DFT results

Task: estimate the RPBE on rescaled r2SCAN geometries result for an isolated [110] wire in vacuum, 0.49 nm in diameter, of Ir-Al compound IrAl in No. 221 (modeled as a periodic Al3Ir3 cell of 6 atoms) (remark: functionals differ widely on its moments; its moments gain little, and may vanish with more k-points).
Answer: largest atomic magnetic moment 0.00 μB

Task: estimate the r2SCAN result for Mg_Cu at the (101)[010] symmetric tilt grain boundary in θ-CuAl2 (one solute per 0.92 nm² of boundary area) (remark: not checked against measurements; a lower structure of the clean boundary exists).
Answer: segregation energy from a substitutional site in bulk CuAl2 (negative if bound) (most stable site) -0.36 eV

Task: estimate the LDA result for Al–Gd co-doped polar o-phase HfO2 (Pca2_1) with Al on 3.12% and Gd on 3.12% of cation sites, compensated by vacancies on 1.56% of O sites (at zero stress, single quasirandom Hf30AlGdO63 supercell without domain walls, tensor axes: 1 long axis, 3 along P (P = 0 in fluorite)) (remark: not checked against measurements).
Answer: piezoelectric constant d33 -2.6 pm/V, piezoelectric constant d31 -2.0 pm/V, piezoelectric constant d32 -1.7 pm/V, piezoelectric constant d15 -1.5 pm/V, piezoelectric constant d24 8.9 pm/V and piezoelectric constant d33,f of a clamped film (along c) -3.86 pm/V

Q: What does LDA on rescaled PBEsol geometries give for a (132)-oriented cobalt disilicide surface (fluorite structure, unreconstructed, stoichiometric, vicinal to (111), terraces terminated by a complete Si-Co-Si trilayer, second most stable edge termination in PBEsol at mid-range chemical potentials, lowest-coordinated atom 5-fold Si) (remark: not checked against measurements)?
A: The work function is 5.09 eV.

Task: estimate the a collision-limit estimate on CCSD(T)//PBE0-D3(BJ) result for the gas-phase reaction [InI]2 → 2 InI (remark: not checked against measurements).
Answer: log10 of an upper bound on the high-pressure rate constant in s⁻¹ (200 °C) 7.5, log10 of an upper bound on the high-pressure rate constant in s⁻¹ (300 °C) 9.2 and log10 of an upper bound on the high-pressure rate constant in s⁻¹ (400 °C) 10.3

Task: estimate the harmonic transition-state theory on r2SCAN+rVV10//rev-vdW-DF2 result for bond cleavage in Ta(NH2)F4* yielding Ta(NH2)F3* + F* on ε-TaN(10-11) terminated by N atoms (remark: the same calculation in rev-vdW-DF2 missed its lab check on barriers).
Answer: log10 of the forward rate constant in s⁻¹ (200 °C) 9.6, log10 of the forward rate constant in s⁻¹ (300 °C) 10.2, log10 of the forward rate constant in s⁻¹ (400 °C) 10.6 and log10 of the backward rate constant in s⁻¹ (300 °C, per site at unit coverages) 0.8

Task: estimate the CCSD(T)//ωB97X-D3(BJ) result for the gas-phase electron-impact dissociative ionization AsO + e⁻ → As⁺ + O + 2e⁻ (remark: not checked against measurements; an atom's spin-orbit lowering may be too small).
Answer: thermochemical threshold energy at 0 K 14.63 eV

Task: estimate the r2SCAN result for an O atom (neighbours Ga at 1.87 Å (which has 4 O), Ga at 1.89 Å (4 O), Ga at 2.04 Å (4 O); 2.21 Å from the defect) at an O vacancy holding two H (charge 0; as two H on metals; the missing O was bonded to 2 In and 2 Ga; nearest metals Ga at 1.8 Å, In at 2.1 Å, Ga at 2.4 Å, In at 2.5 Å and In at 3.6 Å) in amorphous InGaZnO4 (cooled at 270 K/ps) (remark: not checked against measurements; a learned potential made the glass; with the core hole its sign may differ).
Answer: initial-state O 1s binding-energy shift (relative to its element's mean in the defect-free film) 0.52 eV and initial-state O 1s binding-energy shift (relative to the same atom without the defect) 0.72 eV

Task: estimate the PBEsol ΔSCF on r2SCAN+rVV10 geometries result for an N atom (bonded to 2 C and Zr, and to Si of the surface) of intact adsorbed ZrCp(NMe2)3 on amorphous Si3N4 bearing 4.3 NH2 groups and 4.3 NH groups per square nanometer (coverage 0.86 × 10¹⁴ cm⁻²) (remark: not checked against measurements; one small patch, and a learned potential made the glass; the surface is metastable, as it has a lower form; partly dissociated, with a bond stretched by over 18%; a bond of the surface opens).
Answer: core-level N 1s binding-energy shift (relative to N bonded to 2 C and Zr in gaseous ZrCp(NMe2)3) 0.41 eV

Q: What does r2SCAN-D4/SMD//B3LYP-D4 give for the aqueous-phase reaction H2O + Si(NH2)3(NHSi(OH)3) → Si(OH)(NH2)3 + Si(OH)3(NH2) (non-ionized species at 1 mol·L⁻¹ in pure water, solvent not modeled explicitly) (remark: checked against only a few measurements)?
A: The Gibbs energy of reaction at 25 °C is -38.0 kJ/mol.

Q: What does HSE06 (relaxed in HSE06) give for one added water molecule (whole or as two hydroxyls) in amorphous In-Ga oxide (In:Ga = 1:1) (at a site beside a void where it rests at charge 0 as two hydroxyls, with O bonded to Ga at 1.87 Å, In at 2.08 Å, and O bonded to Ga at 2.03 Å, In at 2.17 Å, Fermi level at the conduction band minimum, against water vapour) (remark: a learned potential made the glass; not checked against measurements, and a related check on crystals missed; without dispersion; one site in one model)?
A: The formation energy (charge 0) is -0.57 eV.

Q: What does ωB97X-D3(BJ) give for gaseous SiMe2Et (name: ethyldimethylsilicon)?
A: The zero-point energy is 3.796 eV.

Task: estimate the r2SCAN+rVV10 result for SiH3(NiPr2) on clean Ta(110) (molecularly adsorbed at 0.81 per nm²) (remark: at best metastable, as a reacted form is lower in r2SCAN+rVV10).
Answer: net Bader charge on the adsorbate -1.06 e and work function change on adsorption -1.22 eV

Task: estimate the HSE06 result for the lithium interstitial in disilicon dinitride oxide in No. 36 (remark: this charge state isn't settled).
Answer: distance from the Li atom to its nearest neighbour, O (charge -1) 1.78 Å and distance from the Li atom to its nearest neighbour, O (charge -3) 1.82 Å

Task: estimate the HISS + one-dimensional multiphonon theory with HSE06 coupling result for Rh on Zr's site in monoclinic ZrO2 in P21/c (net spin 1 μB at charge 0 and 0 μB at charge -1) (remark: the host also self-traps holes; from an extrapolated curve; other routes probably dominate; such values missed their lab check badly, and real capture can be far faster).
Answer: direct multiphonon capture cross-section at 300 K (hole capture at charge -1) 5.7e-19 cm²

Q: What does r2SCAN+rVV10 on rev-vdW-DF2 geometries give for an ordered monolayer of the amine C12H27N (R-NH2 → RNH2*, R = dodecyl) on bare (001)-oriented monoclinic HfO2 surface (Γ = 3.79 molecules nm⁻², 1/cell) (remark: not checked against measurements)?
A: The reaction energy per molecule (from the uncoated surface and the gas, negative if favourable) is -2.68 eV.